DFT results

At the SCAN level, AuTlCl4 in C2/m (on the lattice of AuTlBr4) (remark: doubtful) shows a CBM effective mass of 1.41 mₑ.
At the AFQMC level, orthorhombic Ca2MgO3 in Immm, orthorhombic shows an E_coh of 5.309 eV atom⁻¹.
According to SCC-DFTB+LJ (tight binding), C8H6S2 in P21/c has a computed electronic band gap of 2.57 eV.
At the HSE06 level, orthorhombic Zn2SeS in Pmc2_1, orthorhombic shows a computed electronic band gap of 2.78 eV.
According to PBEsol, Pb3Te2Br2 in C2/m has a threshold energy for strong absorption (10 per micrometer) of 1.689 eV, a R at 589 nm of 48.75 %, an index of refraction at 589 nm of 4.862, an absorption index k at 589 nm of 1.893, an index of refraction at 193 nm of 1.133 and an absorption index k at 193 nm of 1.177.
According to r²SCAN, monoclinic K2YBiS4 in P2/m, monoclinic has a CBM effective mass of 0.43 mₑ.
According to PET-OMAD-S (machine-learned potential), orthorhombic Ca3LaS4 in Cmmm, orthorhombic has a ΔEf of -2.15 eV atom⁻¹.
According to r²SCAN, orthorhombic CaMgTi4O10 in Amm2, orthorhombic (remark: doubtful) has a CBM effective mass of 1.35 mₑ.
At the r²SCAN level, monoclinic Cd3Zn3S2Te4 in Pm, monoclinic shows a mass per unit volume of 5.393 g cm⁻³, a nearest-neighbor distance averaged over all atoms of 2.554 angstrom, a unit-cell parameter a of 7.516 angstrom, a unit cell dimension b of 4.302 angstrom, a lattice parameter c of 10.55 angstrom and a conventional unit-cell parameter β of 90.26 degrees.
According to r²SCAN, YTiZr6 in P-6m2 has a volume of 23.6 Å³ per atom.
According to LC-ωPBE, Cs2TeCl2Br4 in I4/mmm has a computed smallest valence-to-conduction band gap at the same k-point of 7.460 eV.
At the r2SCAN+D4 level, triclinic C30H20 in P-1, triclinic (2 GPa) (remark: doubtful: the cell isn't fully relaxed) shows a harmonic average of the effective mass of holes over crystal directions of 5.593 mₑ.
At the PBEsol level, XA-type Fe2CoSi shows a volume of 10.6 Å³ per atom.
According to r²SCAN, orthorhombic YCo2Zn in Pmma, orthorhombic has a mass per unit volume of 6.903 g cm⁻³, a nearest-neighbor distance averaged over all atoms of 2.533 angstrom, a unit-cell parameter a of 4.889 angstrom, a unit cell dimension b of 3.888 angstrom, a lattice parameter c of 6.887 angstrom and a mean first-shell distance at the Co site of 2.549 angstrom.
At the LDA level, tetragonal SrNi2Ga2 in I4/mmm, tetragonal (cell parameters taken from SrNi2Si2) shows an electronic density of states near the Fermi level (within about 0.2 eV) of 0.700 states/eV per atom.
According to r²SCAN, orthorhombic LaY3Si4 in Amm2, orthorhombic (Amm2 ordered phase, 50% dissimilar pairs) has a mass per unit volume of 4.688 g cm⁻³ and a nearest-neighbor distance averaged over all atoms of 2.741 angstrom.
According to r²SCAN, cubic YFeNi4 in F-43m, cubic has a volume of 13.3 Å³ per atom.
At the PBEsol level, hexagonal HfNiGa in P-62m, hexagonal (+1.5% biaxial strain parallel to (0001)) shows a computed electronic band gap of 0.00 eV.
At the PBEsol level, orthorhombic CaMoN2 in Pmmn, orthorhombic shows a volume of 12.4 Å³ per atom.
At the SCAN level, monoclinic Sr6AsP2At3 in C2/m, monoclinic (remark: doubtful) shows a CBM effective mass of 0.45 mₑ.
According to r2SCAN+D3(BJ), orthorhombic C2H6S2 in P2_12_12_1, orthorhombic has a unit-cell parameter a of 5.367 angstrom, a unit cell dimension b of 7.112 angstrom, a lattice parameter c of 11.70 angstrom, a mass per unit volume of 1.401 g cm⁻³, a nearest-neighbor distance averaged over all atoms of 1.192 angstrom and a shortest C–X distance (X in the first shell) of 1.088 angstrom.
At the rVV10 level, Xe in Fm-3m shows a volume of 54.2 Å³ per atom.
At the WC level, rhombohedral LuCr2AlO6 in R3, rhombohedral (cell parameters taken from ScCr2AlO6) shows a net magnetic moment μ of 0.60 Bohr magnetons per atom.
At the vdW-DF-C09 level, tetragonal Hf2CrIr in P4/mmm, tetragonal shows a computed electronic band gap of 0.00 eV.